Within r2SCAN meta-GGA, the cesium potassium tantalum oxide CsKTa2O6 (space group C2/m) is found to have a total magnetic moment per atom of 0.0 μB per atom. the lithium manganese phosphide LiMnP (space group Pnma) was studied in HSE06 hybrid DFT, where its calculated electronic band gap equals 1.4 eV. the cesium rubidium calcium chloride Cs2RbCaCl5 (space group P4/mmm) was studied in r2SCAN+rVV10, where its calculated electronic band gap equals 5.3 eV. Pb4BiO4(PO4) (space group P-1) was studied in HSE06+D3, where its calculated electronic band gap equals 3.5 eV. Within r2SCAN+rVV10, the thallium cadmium selenide TlCd2Se3 (space group P1) is found to have a volume of 29 Å^3/atom. YbBrF (space group P4/nmm) was studied in DD-r2SCANH with spin-orbit coupling, where its calculated electronic band gap equals 3.6 eV. Within r2SCAN meta-GGA, the yttrium cobalt germanide Y2Co3Ge5 (space group Ibam) is found to have a heat of formation of -0.5 eV atom⁻¹. Within r2SCAN meta-GGA, LiMnCrF6 (space group P312) is found to have a volume of 11 Å^3/atom. Within HSE06 hybrid DFT, the manganese iron oxide Mn2FeO6 (space group P2) is found to have a Heyd–Scuseria–Ernzerhof (HSE06) energy gap Eg of 1.79 eV. Within r2SCAN+rVV10, RbTbS2 (space group I4/mcm) (remark: 4f moments left out) is found to have a total magnetic moment per atom of 0.0 μB per atom. Within r2SCAN meta-GGA, KMn2(CN2)N (space group P4/mmm) is found to have a current spin polarization P (maximized over direction) of 0.0 %, a max. AM spin splitting of 0.00 eV, an average altermagnetic spin splitting of 0.000 eV and an energy of the lowest non-altermagnetic order relative to the lowest altermagnetic order of -28.4 meV per magnetic atom. Within r2SCAN+rVV10, intermetallic SrPtAl3 (space group I4mm) is found to have a heat of formation of -0.7 eV atom⁻¹. Within r2SCAN+D4, Cd(OH)F·H2O (space group Cm) is found to have a mass per unit volume of 3.97 g/cm³ and an energy above the lowest-energy combination of other phases of 45 meV atom⁻¹. the lanthanum nickel manganese oxide La4NiMn3O12 (space group R-3) was studied in r2SCAN+rVV10, where its site magnetic moment (max.) equals 3.60 μ_B, its volume magnetization μ0M equals 0.65 T and its energy of the lowest non-ferromagnetic order relative to the ferromagnetic state equals 12 meV per magnetic atom. Within the learned potential PET-OMat (on structures that it relaxed and DFT didn't), the sodium nickel fluoride Na2NiF4 (space group P21/c) (ion: Na, by: vacancy) is found to have a MLIP energy barrier for sodium migration via the vacancy mechanism of 0.41 eV and a MLIP migration energy for three-dimensional vacancy-mediated Na diffusion of 1.11 eV. the iron technetium fluoride FeTcF7 (space group Cm) was studied in r2SCAN+U, where its site magnetic moment (max.) equals 3.88 μ_B, its volume magnetization μ0M equals 0.18 T and its energy of the lowest non-ferromagnetic order relative to the ferromagnetic state equals -25 meV per magnetic atom. Within DFT (PBE), the zirconium niobium molybdenum boride ZrNbMoB6 (space group R-3m) is found to have a total magnetic moment per atom of 0.0 μB per atom. the potassium copper nickel fluoride K2CuNiF6 (space group I4/mmm) was studied in r2SCAN+U, where its mass per unit volume equals 3.99 g/cm³ and its energy above the lowest-energy combination of other phases equals 10 meV atom⁻¹. Within r2SCAN+U, the calcium iron titanium oxide Ca2FeTiO6 (space group P21/c) is found to have a volume of 11 Å^3/atom. RbMo3O6S2 (space group C2/m) was studied in r2SCAN meta-GGA, where its heat of formation equals -1.8 eV atom⁻¹. Within r2SCAN+rVV10, the potassium tantalum oxide KTaO2 (space group R-3m) is found to have a mass per unit volume of 8.40 g/cm³, an energy above the lowest-energy combination of other phases of 147 meV atom⁻¹ and an E_coh of 6.08 eV atom⁻¹. RbP4N7 (space group Pnma) was studied in r2SCAN+rVV10, where its total magnetic moment per atom equals 0.0 μB per atom. Within r2SCAN+rVV10, Tl2GeBr4Cl2 (space group Imm2) is found to have a mass per unit volume of 5.73 g/cm³, an energy above the lowest-energy combination of other phases of 31 meV atom⁻¹ and an E_coh of 2.80 eV atom⁻¹. Within r2SCAN meta-GGA, In2NbS2 (space group R3m) is found to have a mass per unit volume of 5.78 g/cm³, an energy above the lowest-energy combination of other phases of -5 meV atom⁻¹, an E_coh of 4.27 eV atom⁻¹ and an electronic density of states at the Fermi level N(EF) of 0.25 per eV per atom. Within r2SCAN+rVV10, the cesium beryllium chromium chloride Cs2BeCrCl6 (space group P-1) is found to have a volume of 28 Å^3/atom. Within DFT (PBE), Li6SeS2 (space group Immm) is found to have a volume of 16 Å^3/atom. Within HSE06 hybrid DFT, the lithium titanium selenide Li2TiSe2 (space group P-3m1) is found to have a calculated electronic band gap of 2.1 eV. Within r2SCAN meta-GGA, FeGaAs2 (space group I-42d) is found to have a total magnetic moment per atom of 0.0 μB per atom. Within r2SCAN+U, HeCoF3 (space group I4/mcm) is found to have a mass per unit volume of 3.57 g/cm³ and an energy above the lowest-energy combination of other phases of 24 meV atom⁻¹. calcite-type AlBO3 (space group R-3c) was studied in DD-r2SCANH, where its calculated electronic band gap equals 10.1 eV. Within r2SCAN+rVV10, KAg3ZnS3 (space group P-6c2) is found to have a volume of 23 Å^3/atom. BaMnF4 (barium manganese fluoride) (space group Cmc21) was studied in r2SCAN meta-GGA, where its μ_0M (r2SCAN) equals 0.00 T.